Computed values

According to r2SCAN+rVV10, substitutional defect Cr_W in an unsupported 2H-WSe$_2$ sheet one monolayer thick has a most stable charge with Fermi level in mid gap of 0.00 e.

At the r2SCAN+rVV10 level, an adatom of Sb on free-standing monolayer GaS shows a most stable charge with Fermi level in mid gap of 0.00 e.

According to dielectric-dependent range-separated hybrid r2SCAN, N_S in free-standing monolayer 1T-ZrS$_2$ (remark: a charge is only barely stable) has a most stable charge with Fermi level in mid gap of -1 e, a highest stable charge of 2 e and a lowest stable charge of -1 e.

At the r2SCAN+rVV10 level, Sn on In's site beside a vacancy of Se in free-standing monolayer InSe shows a most stable charge with Fermi level in mid gap of 0.00 e.

According to rev-vdW-DF2, Zn on Ga's site in free-standing monolayer GaSe has a most stable charge with Fermi level in mid gap of -1 e.

According to HSE, W_Mo–H_ad defect pair in a free-standing trigonal-prismatic (2H) MoS$_2$ monolayer (remark: a charge is only barely stable) has a most stable charge with Fermi level in mid gap of 1 e, a highest stable charge of 1 e and a lowest stable charge of -1 e.

At the rev-vdW-DF2 level, Ni on Mo's site in free-standing monolayer 2H-MoSe2 shows a most stable charge with Fermi level in mid gap of 0.00 e.

At the r2SCAN+rVV10 level, F_S in free-standing monolayer 1T-HfS$_2$ shows a most stable charge with Fermi level in mid gap of 1 e.

According to r2SCAN+rVV10, Ti substituting for P in free-standing puckered monolayer black phosphorus has a most stable charge with Fermi level in mid gap of 0.00 e.

At the rev-vdW-DF2 level, an adatom of Mo on free-standing monolayer h-BN (remark: a further charge may be stable) shows a most stable charge with Fermi level in mid gap of 0.00 e.

According to dielectric-dependent range-separated hybrid r2SCAN, Ag-for-Pd substitution in suspended single-layer penta-PdSe$_2$ has a most stable charge with Fermi level in mid gap of 0.00 e, a highest stable charge of 1 e and a lowest stable charge of -1 e.

According to r2SCAN+rVV10, O on Cl's site in free-standing monolayer ZrNCl (β) has a most stable charge with Fermi level in mid gap of -1 e.